the aqueous cleavage of the Si-N bond of Si(OH)3-NHSi(CH3)3 (a cluster model of SiCN) by F⁻ (3 further explicit waters, etchant at 1 mol/L, associative path) was studied in LC-ωPBE-D3(BJ)/SMD//B3LYP-D4 (remark: this method missed its lab check; ωB97M-V's Si-N barriers are far below those from measured etch rates), where its maximum Gibbs energy rise from the reactants or any minimum to a later transition state at 25 °C equals 73.3 kJ mol⁻¹ and its log10 of the pseudo-first-order Eyring rate constant per bond in s⁻¹ at 25 °C and 1 mol/L etchant equals -0.1.

the aqueous cleavage of the Si-Si bond of Si(BH3⁻)(SiH3)(OH)-SiH3 (a cluster model of silicon with boron) by water (3 further explicit waters, in pure water, an alternative to the lowest path found, direct path with no adduct) was studied in LC-ωPBE-D3(BJ)/SMD//B3LYP-D4 (remark: this method missed its lab check), where its maximum Gibbs energy rise from the reactants or any minimum to a later transition state at 25 °C equals 133.4 kJ mol⁻¹.

Si-N hydrolysis in Si(NHSiH$_3$)$_2$F-NHSiH$_3$ (SiN cluster model, aqueous, ethylenediamine-assisted) (3 additional explicit water molecules, 1 M etchant, associative mechanism) was studied in ωB97M-V/SMD//B3LYP-D4 (remark: this method missed its lab check; ωB97M-V's Si-N barriers are far below those from measured etch rates), where its maximum Gibbs energy rise from the reactants or any minimum to a later transition state at 25 °C equals 43.2 kJ mol⁻¹, its log10 of the pseudo-first-order Eyring rate constant per bond in s⁻¹ at 25 °C and 1 mol/L etchant equals 5.2 and its log_10 of the per-bond second-order Eyring rate constant (M⁻¹ s⁻¹) at 25 °C in the dilute limit equals 5.2.

Within ωB97M-V/SMD//B3LYP-D4, HF attack on a GeH(SiH$_3$)F-SiH$_3$ cluster representing SiGe with Ge–Si bond rupture in aqueous medium (3 added explicit waters, c(etchant) = 1 mol/L, direct no-adduct path instead of the lowest path located) (remark: this method missed its lab check; ωB97M-V's barriers for Ge and SiGe are far above those from measured etch rates) is found to have a maximum Gibbs energy rise from the reactants or any minimum to a later transition state at 25 °C of 155.1 kJ mol⁻¹.

Si–O scission (cluster: Si(CH$_3$)(OH)$_2$-OSi(OH)$_3$, model for: low-k SiCOH, etchant: aq. HF with H$_3$O⁺) (3 more waters included explicitly, 1 mol dm⁻³ etchant with its components already associated, proceeds associatively, not by the lowest path found) was studied in ωB97M-V/SMD//B3LYP-D4 (remark: this method missed its lab check), where its maximum Gibbs energy rise from the reactants or any minimum to a later transition state at 25 °C equals 64.6 kJ mol⁻¹.

Within ωB97M-V/C-PCM//B3LYP-D4, Ge–H bond oxidation in Ge(OH)$_3$-H by aqueous H$_2$O$_2$ (+3 explicit H₂O, c(etchant) = 1 mol/L, stepwise oxidation, alternative to the most favorable path found) (remark: this method missed its lab check; probably too high, as this functional overestimates saddles with a long O-O bond; ωB97M-V's barriers for Ge and SiGe are far above those from measured etch rates) is found to have a maximum Gibbs energy rise from the reactants or any minimum to a later transition state at 25 °C of 136.3 kJ mol⁻¹.

In(OH)$_2$(H$_2$O)–AsH$_2$ + H2O (aqueous In–As cleavage assisted by NH$_3$, InAs cluster model) (explicit solvation by 3 further H2O, 1 mol dm⁻³ etchant, mechanism in which the metal first coordinates the new ligand) was studied in ωB97M-V/SMD//B3LYP-D4 (remark: this method missed its lab check; the metal has fewer neighbors than in many solids, so may react far more easily than its film; the metal may hold too few waters; ωB97M-V's barriers on metals are below measured ones), where its maximum Gibbs energy rise from the reactants or any minimum to a later transition state at 25 °C equals 110.9 kJ mol⁻¹ and its log10 of the pseudo-first-order Eyring rate constant per bond in s⁻¹ at 25 °C and 1 mol/L etchant equals -6.6.

Within PBE0-D3(BJ)/SMD//B3LYP-D4, aq. HOCl oxidation of Ge(SiH$_3$)(OH)$_2$-SiH$_3$ (Ge-Si bond, SiGe cluster model) (reactants plus 3 explicit H2O, etchant conc. 1 M, multistep oxidative route) (remark: this method missed its lab check; ωB97M-V's barriers for Ge and SiGe are far above those from measured etch rates) is found to have a maximum Gibbs energy rise from the reactants or any minimum to a later transition state at 25 °C of 57.0 kJ mol⁻¹ and a log10 of the pseudo-first-order Eyring rate constant per bond in s⁻¹ at 25 °C and 1 mol/L etchant of 2.8.